Simulation summary

1. NaEu(CO3)2 (Pmc21): HSE theoretical energy band gap 2.19 eV
2. Fe2NiIr (Cmmm): r²SCAN net spin moment 0.00 μB/atom